gas-phase reaction Si(CH3)3(NHSi(CH3)3) + Si(NH2)(OSiH3)3 → Si(CH3)3(NH2) + Si(CH3)3(NHSi(OSiH3)3), second reactant: a molecular model of an amino group on oxide; surface modeled: silicon oxynitride by transition-state theory with Eckart tunneling on PBE0-D3(BJ)//ωB97X-D3(BJ) (remark: not checked against measurements) → log10 of the high-pressure-limit rate constant (cm³ molecule⁻¹ s⁻¹) at 100 °C -33.2, log10 of the high-pressure-limit rate constant (cm³ molecule⁻¹ s⁻¹) at 200 °C -30.4, log10 of the high-pressure-limit rate constant (cm³ molecule⁻¹ s⁻¹) at 300 °C -28.6, log10 of the high-pressure-limit rate constant (cm³ molecule⁻¹ s⁻¹) at 400 °C -27.3
gas-phase ligand exchange Ir(cod)Cp + AlH3 → IrH(cod) + AlH2Cp, cod: 1,5-cyclooctadiene by transition-state theory with Eckart tunneling on PW6B95-D3(BJ)//ωB97X-D3(BJ) (remark: not checked against measurements; in ωB97M-V at 300 °C it's limited by the products' separation, so only an upper bound; one step's saddle wasn't found in DFT) → log10 of the high-pressure-limit rate constant (cm³ molecule⁻¹ s⁻¹) at 100 °C -26.1, log10 of the high-pressure-limit rate constant (cm³ molecule⁻¹ s⁻¹) at 200 °C -22.0, log10 of the high-pressure-limit rate constant (cm³ molecule⁻¹ s⁻¹) at 300 °C -19.3, log10 of the high-pressure-limit rate constant (cm³ molecule⁻¹ s⁻¹) at 400 °C -17.4
the gas-phase silylation Co(acac)2 + SiH2Cl2 → Co(SiHCl2)(acac) + Hacac, Hacac: acetylacetone (enol), acac: acetylacetonate by transition-state theory with Eckart tunneling on ωB97M-V//ωB97X-D3(BJ) (remark: not checked against measurements) → log10 of the high-pressure-limit rate constant (cm³ molecule⁻¹ s⁻¹) at 100 °C -35.2, log10 of the high-pressure-limit rate constant (cm³ molecule⁻¹ s⁻¹) at 200 °C -30.9, log10 of the high-pressure-limit rate constant (cm³ molecule⁻¹ s⁻¹) at 300 °C -28.0, log10 of the high-pressure-limit rate constant (cm³ molecule⁻¹ s⁻¹) at 400 °C -26.0
the gas-phase protolysis PtH(CH3)2Cp + H2 → PtH2(CH3)Cp + CH4 by transition-state theory with Eckart tunneling on PW6B95-D3(BJ)//ωB97X-D3(BJ) (remark: the same calculation in ωB97M-V missed its lab check on rates; part of the path wasn't followed, so the barrier may be higher) → log10 of the high-pressure-limit rate constant (cm³ molecule⁻¹ s⁻¹) at 100 °C -39.6, log10 of the high-pressure-limit rate constant (cm³ molecule⁻¹ s⁻¹) at 200 °C -33.8, log10 of the high-pressure-limit rate constant (cm³ molecule⁻¹ s⁻¹) at 300 °C -30.0, log10 of the high-pressure-limit rate constant (cm³ molecule⁻¹ s⁻¹) at 400 °C -27.3
oxidative addition reaction Pt(CH2CHCH2)2 + CH4 → PtH(CH2CHCH2)2(CH3) in the gas phase by transition-state theory with Eckart tunneling on PBE0-D3(BJ)//ωB97X-D3(BJ) (remark: the same calculation in ωB97M-V missed its lab check on rates; may be far slower at low pressure) → log10 of the high-pressure-limit rate constant (cm³ molecule⁻¹ s⁻¹) at 100 °C -37.4, log10 of the high-pressure-limit rate constant (cm³ molecule⁻¹ s⁻¹) at 200 °C -32.1, log10 of the high-pressure-limit rate constant (cm³ molecule⁻¹ s⁻¹) at 300 °C -28.6, log10 of the high-pressure-limit rate constant (cm³ molecule⁻¹ s⁻¹) at 400 °C -26.2
gas-phase oxidative addition CuCp + H2O → CuHCp(OH) by transition-state theory with Eckart tunneling on PBE0-D3(BJ)//ωB97X-D3(BJ) (remark: the same calculation in ωB97M-V missed its lab check on rates; may be far slower at low pressure) → log10 of the high-pressure-limit rate constant (cm³ molecule⁻¹ s⁻¹) at 100 °C -23.2, log10 of the high-pressure-limit rate constant (cm³ molecule⁻¹ s⁻¹) at 200 °C -20.9, log10 of the high-pressure-limit rate constant (cm³ molecule⁻¹ s⁻¹) at 300 °C -19.4, log10 of the high-pressure-limit rate constant (cm³ molecule⁻¹ s⁻¹) at 400 °C -18.3
gas-phase reaction Ir(hfac)(CO)2 + SiH2Cl2 → Ir(SiH2Cl)(hfac)Cl(CO)2, hfac: hexafluoroacetylacetonate by transition-state theory with Eckart tunneling on r2SCAN-D4//ωB97X-D3(BJ) (remark: the same calculation in ωB97M-V missed its lab check on rates; may be far slower at low pressure) → log10 of the high-pressure-limit rate constant (cm³ molecule⁻¹ s⁻¹) at 100 °C -26.6, log10 of the high-pressure-limit rate constant (cm³ molecule⁻¹ s⁻¹) at 200 °C -24.2, log10 of the high-pressure-limit rate constant (cm³ molecule⁻¹ s⁻¹) at 300 °C -22.6, log10 of the high-pressure-limit rate constant (cm³ molecule⁻¹ s⁻¹) at 400 °C -21.5
oxidative addition reaction CuI + CH3OH → CuH(CH3O)I in the gas phase by transition-state theory with Eckart tunneling on ωB97M-V//ωB97X-D3(BJ) (remark: this method missed its lab check on rates; needs a change of spin, so may be far slower; may be far slower at low pressure; a path in another spin may be far faster) → log10 of the triplet-channel high-pressure limiting rate coefficient in cm³ molecule⁻¹ s⁻¹ at 100 °C -52.8, log10 of the triplet-channel high-pressure limiting rate coefficient in cm³ molecule⁻¹ s⁻¹ at 200 °C -44.4, log10 of the triplet-channel high-pressure limiting rate coefficient in cm³ molecule⁻¹ s⁻¹ at 300 °C -38.8, log10 of the triplet-channel high-pressure limiting rate coefficient in cm³ molecule⁻¹ s⁻¹ at 400 °C -34.8
vapor-phase reaction between Cu(dmap)2 and a free H atom that yields Cu(CH3N(CH3)CH2C(CH3)O)(dmap) and H2, dmap: 1-dimethylamino-2-propoxide by transition-state theory with Eckart tunneling on PBE0-D3(BJ)//ωB97X-D3(BJ) (remark: not checked against measurements; spin-contaminated) → log10 of the high-pressure-limit rate constant (cm³ molecule⁻¹ s⁻¹) at 100 °C -10.1, log10 of the high-pressure-limit rate constant (cm³ molecule⁻¹ s⁻¹) at 200 °C -10.2, log10 of the high-pressure-limit rate constant (cm³ molecule⁻¹ s⁻¹) at 300 °C -10.3, log10 of the high-pressure-limit rate constant (cm³ molecule⁻¹ s⁻¹) at 400 °C -10.3
gas-phase ligand exchange Hf(N(CH3)2)4 + SiH2I2 → Hf(N(CH3)2)3I + SiH2IN(CH3)2 by transition-state theory with Eckart tunneling on ωB97M-V//ωB97X-D3(BJ) (remark: not checked against measurements; overstated, as the saddle lies below the reactants) → log10 of the high-pressure-limit rate constant (cm³ molecule⁻¹ s⁻¹) at 100 °C -15.2, log10 of the high-pressure-limit rate constant (cm³ molecule⁻¹ s⁻¹) at 200 °C -15.6, log10 of the high-pressure-limit rate constant (cm³ molecule⁻¹ s⁻¹) at 300 °C -15.8, log10 of the high-pressure-limit rate constant (cm³ molecule⁻¹ s⁻¹) at 400 °C -16.0
reaction of BBr3 with CH3SH to form BBr2SCH3 and HBr in the gas phase by transition-state theory with Eckart tunneling on r2SCAN-D4//ωB97X-D3(BJ) (remark: the same calculation in ωB97M-V missed its lab check on rates) → log10 of the high-pressure-limit rate constant (cm³ molecule⁻¹ s⁻¹) at 100 °C -17.8, log10 of the high-pressure-limit rate constant (cm³ molecule⁻¹ s⁻¹) at 200 °C -17.1, log10 of the high-pressure-limit rate constant (cm³ molecule⁻¹ s⁻¹) at 300 °C -16.6, log10 of the high-pressure-limit rate constant (cm³ molecule⁻¹ s⁻¹) at 400 °C -16.1
oxidative addition reaction CoH(PF3)3 + Si2H6 → CoH(SiH3)2(PF3)3 in the gas phase by transition-state theory with Eckart tunneling on PBE0-D3(BJ)//ωB97X-D3(BJ) (remark: the same calculation in ωB97M-V missed its lab check on rates; overstated, as the saddle lies below the reactants; may be far slower at low pressure) → log10 of the high-pressure-limit rate constant (cm³ molecule⁻¹ s⁻¹) at 100 °C -11.6, log10 of the high-pressure-limit rate constant (cm³ molecule⁻¹ s⁻¹) at 200 °C -12.4, log10 of the high-pressure-limit rate constant (cm³ molecule⁻¹ s⁻¹) at 300 °C -12.8, log10 of the high-pressure-limit rate constant (cm³ molecule⁻¹ s⁻¹) at 400 °C -13.2
gas-phase protolysis Al(CH3CH(CH3)O)(CH3)2 + PH3 → Al(CH3CH(CH3)O)(CH3)(PH2) + CH4 by transition-state theory with Eckart tunneling on ωB97M-V//ωB97X-D3(BJ) (remark: this method missed its lab check on rates) → log10 of the high-pressure-limit rate constant (cm³ molecule⁻¹ s⁻¹) at 100 °C -30.1, log10 of the high-pressure-limit rate constant (cm³ molecule⁻¹ s⁻¹) at 200 °C -26.9, log10 of the high-pressure-limit rate constant (cm³ molecule⁻¹ s⁻¹) at 300 °C -24.7, log10 of the high-pressure-limit rate constant (cm³ molecule⁻¹ s⁻¹) at 400 °C -23.1
formation of Si(CH3)3 and NH3 from SiH(CH3)3 and NH2 via gas-phase abstraction by transition-state theory with Eckart tunneling on CCSD(T)//ωB97X-D3(BJ) (remark: this method's rates of abstraction were about tenfold off measurements) → log10 of the high-pressure-limit rate constant (cm³ molecule⁻¹ s⁻¹) at 100 °C -15.0, log10 of the high-pressure-limit rate constant (cm³ molecule⁻¹ s⁻¹) at 200 °C -14.4, log10 of the high-pressure-limit rate constant (cm³ molecule⁻¹ s⁻¹) at 300 °C -13.9, log10 of the high-pressure-limit rate constant (cm³ molecule⁻¹ s⁻¹) at 400 °C -13.6
reaction of Sn(CH3)2(OH)2 with H2O to form Sn(CH3)(OH)3 and CH4 in the gas phase by transition-state theory with Eckart tunneling on PW6B95-D3(BJ)//ωB97X-D3(BJ) (remark: the same calculation in ωB97M-V missed its lab check on rates) → log10 of the high-pressure-limit rate constant (cm³ molecule⁻¹ s⁻¹) at 100 °C -31.6, log10 of the high-pressure-limit rate constant (cm³ molecule⁻¹ s⁻¹) at 200 °C -28.0, log10 of the high-pressure-limit rate constant (cm³ molecule⁻¹ s⁻¹) at 300 °C -25.6, log10 of the high-pressure-limit rate constant (cm³ molecule⁻¹ s⁻¹) at 400 °C -23.8
Rh(acac)(cod) + SiH2Cl2 → Rh(SiHCl2)(cod) + Hacac (gas phase), Hacac: acetylacetone (enol), acac: acetylacetonate, cod: 1,5-cyclooctadiene by transition-state theory with Eckart tunneling on r2SCAN-D4//ωB97X-D3(BJ) (remark: not checked against measurements) → log10 of the high-pressure-limit rate constant (cm³ molecule⁻¹ s⁻¹) at 100 °C -22.7, log10 of the high-pressure-limit rate constant (cm³ molecule⁻¹ s⁻¹) at 200 °C -21.0, log10 of the high-pressure-limit rate constant (cm³ molecule⁻¹ s⁻¹) at 300 °C -19.9, log10 of the high-pressure-limit rate constant (cm³ molecule⁻¹ s⁻¹) at 400 °C -19.1
gas-phase ligand exchange between AlH(CH3)2 and SiCl(CH3)3 to form AlH(CH3)Cl and Si(CH3)4 by transition-state theory with Eckart tunneling on ωB97M-V//ωB97X-D3(BJ) (remark: not checked against measurements) → log10 of the high-pressure-limit rate constant (cm³ molecule⁻¹ s⁻¹) at 100 °C -27.7, log10 of the high-pressure-limit rate constant (cm³ molecule⁻¹ s⁻¹) at 200 °C -25.1, log10 of the high-pressure-limit rate constant (cm³ molecule⁻¹ s⁻¹) at 300 °C -23.4, log10 of the high-pressure-limit rate constant (cm³ molecule⁻¹ s⁻¹) at 400 °C -22.1
gas-phase ligand exchange via proton transfer MoF5 + (CH3)3CNH2 → Mo((CH3)3CNH)F4 + HF by transition-state theory with Eckart tunneling on PBE0-D3(BJ)//ωB97X-D3(BJ) (remark: the same calculation in ωB97M-V missed its lab check on rates; overstated, as the saddle lies below the reactants) → log10 of the high-pressure-limit rate constant (cm³ molecule⁻¹ s⁻¹) at 100 °C -13.5, log10 of the high-pressure-limit rate constant (cm³ molecule⁻¹ s⁻¹) at 200 °C -13.9, log10 of the high-pressure-limit rate constant (cm³ molecule⁻¹ s⁻¹) at 300 °C -14.2, log10 of the high-pressure-limit rate constant (cm³ molecule⁻¹ s⁻¹) at 400 °C -14.3
gas-phase protolysis Ni(CH2CHCH2)Cp + CH3SH → Ni(CH2CHCH2)(CH3S) + CpH by transition-state theory with Eckart tunneling on PBE0-D3(BJ)//ωB97X-D3(BJ) (remark: the same calculation in ωB97M-V missed its lab check on rates; part of the path wasn't followed, so the barrier may be higher) → log10 of the high-pressure-limit rate constant (cm³ molecule⁻¹ s⁻¹) at 100 °C -20.5, log10 of the high-pressure-limit rate constant (cm³ molecule⁻¹ s⁻¹) at 200 °C -19.2, log10 of the high-pressure-limit rate constant (cm³ molecule⁻¹ s⁻¹) at 300 °C -18.3, log10 of the high-pressure-limit rate constant (cm³ molecule⁻¹ s⁻¹) at 400 °C -17.7
gas-phase ligand exchange via proton transfer Ga(CH3)3 + CH3CH(CH3)OH → Ga(CH3CH(CH3)O)(CH3)2 + CH4 by transition-state theory with Eckart tunneling on ωB97M-V//ωB97X-D3(BJ) (remark: this method missed its lab check on rates) → log10 of the high-pressure-limit rate constant (cm³ molecule⁻¹ s⁻¹) at 100 °C -19.4, log10 of the high-pressure-limit rate constant (cm³ molecule⁻¹ s⁻¹) at 200 °C -18.6, log10 of the high-pressure-limit rate constant (cm³ molecule⁻¹ s⁻¹) at 300 °C -18.0, log10 of the high-pressure-limit rate constant (cm³ molecule⁻¹ s⁻¹) at 400 °C -17.5
reaction of W(OH)Cl4 with H2O to form W(OH)2Cl3 and HCl in the gas phase by transition-state theory with Eckart tunneling on CCSD(T)//ωB97X-D3(BJ) (remark: the same calculation in ωB97M-V missed its lab check on rates; strong spin-orbit coupling is left out; its basis overbinds saddles with such heavy atoms, so the barrier is probably too low) → log10 of the high-pressure-limit rate constant (cm³ molecule⁻¹ s⁻¹) at 100 °C -14.4, log10 of the high-pressure-limit rate constant (cm³ molecule⁻¹ s⁻¹) at 200 °C -14.3, log10 of the high-pressure-limit rate constant (cm³ molecule⁻¹ s⁻¹) at 300 °C -14.1, log10 of the high-pressure-limit rate constant (cm³ molecule⁻¹ s⁻¹) at 400 °C -14.0
the gas-phase oxidative addition Mo(CH2CHCH2)Cp(CO) + CH4 → MoH(CH2CHCH2)(CH3)Cp(CO) by transition-state theory with Eckart tunneling on PW6B95-D3(BJ)//ωB97X-D3(BJ) (remark: the same calculation in ωB97M-V missed its lab check on rates; may be far slower at low pressure) → log10 of the high-pressure-limit rate constant (cm³ molecule⁻¹ s⁻¹) at 100 °C -19.9, log10 of the high-pressure-limit rate constant (cm³ molecule⁻¹ s⁻¹) at 200 °C -18.6, log10 of the high-pressure-limit rate constant (cm³ molecule⁻¹ s⁻¹) at 300 °C -17.6, log10 of the high-pressure-limit rate constant (cm³ molecule⁻¹ s⁻¹) at 400 °C -16.9
gas-phase reaction Hf(MeCp)2(CH3)2 + SiH3OSiOSiH3 → Hf(Si(CH3)(OSiH3)2)(MeCp)2(CH3), second reactant: a molecular model of a twofold Si, which is a silylene; surface modeled: silica by transition-state theory with Eckart tunneling on PW6B95-D3(BJ)//ωB97X-D3(BJ) (remark: not checked against measurements; overstated, as the saddle lies below the reactants) → log10 of the high-pressure-limit rate constant (cm³ molecule⁻¹ s⁻¹) at 100 °C -12.5, log10 of the high-pressure-limit rate constant (cm³ molecule⁻¹ s⁻¹) at 200 °C -13.3, log10 of the high-pressure-limit rate constant (cm³ molecule⁻¹ s⁻¹) at 300 °C -13.9, log10 of the high-pressure-limit rate constant (cm³ molecule⁻¹ s⁻¹) at 400 °C -14.3
gas-phase ligand exchange via proton transfer In(CH3)3 + CH3CH(CH3)OH → In(CH3CH(CH3)O)(CH3)2 + CH4 by transition-state theory with Eckart tunneling on PW6B95-D3(BJ)//ωB97X-D3(BJ) (remark: the same calculation in ωB97M-V missed its lab check on rates) → log10 of the high-pressure-limit rate constant (cm³ molecule⁻¹ s⁻¹) at 100 °C -20.0, log10 of the high-pressure-limit rate constant (cm³ molecule⁻¹ s⁻¹) at 200 °C -19.1, log10 of the high-pressure-limit rate constant (cm³ molecule⁻¹ s⁻¹) at 300 °C -18.5, log10 of the high-pressure-limit rate constant (cm³ molecule⁻¹ s⁻¹) at 400 °C -18.1
gas-phase protolysis Ru(CH2CHCH2)2(cod) + HCl → Ru(CH2CHCH2)(cod)Cl + CH3CHCH2, cod: 1,5-cyclooctadiene by transition-state theory with Eckart tunneling on PW6B95-D3(BJ)//ωB97X-D3(BJ) (remark: the same calculation in ωB97M-V missed its lab check on rates) → log10 of the high-pressure-limit rate constant (cm³ molecule⁻¹ s⁻¹) at 100 °C -21.5, log10 of the high-pressure-limit rate constant (cm³ molecule⁻¹ s⁻¹) at 200 °C -19.7, log10 of the high-pressure-limit rate constant (cm³ molecule⁻¹ s⁻¹) at 300 °C -18.6, log10 of the high-pressure-limit rate constant (cm³ molecule⁻¹ s⁻¹) at 400 °C -17.7
reaction of GeCl2I2 with HI to form GeClI3 and HCl in the gas phase by transition-state theory with Eckart tunneling on r2SCAN-D4//ωB97X-D3(BJ) (remark: the same calculation in ωB97M-V missed its lab check on rates) → log10 of the high-pressure-limit rate constant (cm³ molecule⁻¹ s⁻¹) at 100 °C -30.1, log10 of the high-pressure-limit rate constant (cm³ molecule⁻¹ s⁻¹) at 200 °C -26.7, log10 of the high-pressure-limit rate constant (cm³ molecule⁻¹ s⁻¹) at 300 °C -24.4, log10 of the high-pressure-limit rate constant (cm³ molecule⁻¹ s⁻¹) at 400 °C -22.8
gas-phase ligand exchange between SiH2(CH3)2 and AlH3 to form SiH3CH3 and AlH2(CH3) by transition-state theory with Eckart tunneling on PW6B95-D3(BJ)//ωB97X-D3(BJ) (remark: not checked against measurements) → log10 of the high-pressure-limit rate constant (cm³ molecule⁻¹ s⁻¹) at 100 °C -24.3, log10 of the high-pressure-limit rate constant (cm³ molecule⁻¹ s⁻¹) at 200 °C -22.0, log10 of the high-pressure-limit rate constant (cm³ molecule⁻¹ s⁻¹) at 300 °C -20.5, log10 of the high-pressure-limit rate constant (cm³ molecule⁻¹ s⁻¹) at 400 °C -19.4
gas-phase proton-transfer ligand exchange between SiH3N(CH3)2 and CH3SH forming SiH2(N(CH3)2)(SCH3) + H2 by transition-state theory with Eckart tunneling on PW6B95-D3(BJ)//ωB97X-D3(BJ) (remark: the same calculation in ωB97M-V missed its lab check on rates) → log10 of the high-pressure-limit rate constant (cm³ molecule⁻¹ s⁻¹) at 100 °C -35.8, log10 of the high-pressure-limit rate constant (cm³ molecule⁻¹ s⁻¹) at 200 °C -31.4, log10 of the high-pressure-limit rate constant (cm³ molecule⁻¹ s⁻¹) at 300 °C -28.5, log10 of the high-pressure-limit rate constant (cm³ molecule⁻¹ s⁻¹) at 400 °C -26.4
gas-phase abstraction Cu(P(CH3)3)Cp + Cl → Cu(P(CH2)(CH3)2)Cp + HCl by transition-state theory with Eckart tunneling on PW6B95-D3(BJ)//ωB97X-D3(BJ) (remark: not checked against measurements; overstated, as the saddle lies below the reactants; the pair may be trapped as a complex) → log10 of the high-pressure-limit rate constant (cm³ molecule⁻¹ s⁻¹) at 100 °C -9.4, log10 of the high-pressure-limit rate constant (cm³ molecule⁻¹ s⁻¹) at 200 °C -9.3, log10 of the high-pressure-limit rate constant (cm³ molecule⁻¹ s⁻¹) at 300 °C -9.3, log10 of the high-pressure-limit rate constant (cm³ molecule⁻¹ s⁻¹) at 400 °C -9.3
the gas-phase ligand exchange TaH2I3 + AlH3 → TaH3I2 + AlH2I by transition-state theory with Eckart tunneling on PW6B95-D3(BJ)//ωB97X-D3(BJ) (remark: not checked against measurements; in ωB97M-V at 300 °C it's limited by collisions, so only an upper bound; overstated, as the saddle lies below the reactants; the pair may be trapped as a complex) → log10 of the high-pressure-limit rate constant (cm³ molecule⁻¹ s⁻¹) at 100 °C -9.6, log10 of the high-pressure-limit rate constant (cm³ molecule⁻¹ s⁻¹) at 200 °C -9.4, log10 of the high-pressure-limit rate constant (cm³ molecule⁻¹ s⁻¹) at 300 °C -9.4, log10 of the high-pressure-limit rate constant (cm³ molecule⁻¹ s⁻¹) at 400 °C -9.3
formation of Ti(GeH2I)I3 from TiI4 and GeH2 via gas-phase insertion by transition-state theory with Eckart tunneling on r2SCAN-D4//ωB97X-D3(BJ) (remark: the same calculation in ωB97M-V missed its lab check on rates; in ωB97M-V at 300 °C it's limited by collisions, so only an upper bound; overstated, as the saddle lies below the reactants; may be far slower at low pressure) → log10 of the high-pressure-limit rate constant (cm³ molecule⁻¹ s⁻¹) at 100 °C -9.6, log10 of the high-pressure-limit rate constant (cm³ molecule⁻¹ s⁻¹) at 200 °C -9.5, log10 of the high-pressure-limit rate constant (cm³ molecule⁻¹ s⁻¹) at 300 °C -9.5, log10 of the high-pressure-limit rate constant (cm³ molecule⁻¹ s⁻¹) at 400 °C -9.4
gas-phase ligand exchange Rh(CH2CHCH2)3 + Al(N(CH3)2)3 → Rh(CH2CHCH2)2(N(CH3)2) + Al(CH2CHCH2)(N(CH3)2)2 by transition-state theory with Eckart tunneling on r2SCAN-D4//ωB97X-D3(BJ) (remark: not checked against measurements; in ωB97M-V at 300 °C it's limited by the products' separation, so only an upper bound) → log10 of the high-pressure-limit rate constant (cm³ molecule⁻¹ s⁻¹) at 100 °C -27.6, log10 of the high-pressure-limit rate constant (cm³ molecule⁻¹ s⁻¹) at 200 °C -23.4, log10 of the high-pressure-limit rate constant (cm³ molecule⁻¹ s⁻¹) at 300 °C -21.0, log10 of the high-pressure-limit rate constant (cm³ molecule⁻¹ s⁻¹) at 400 °C -20.0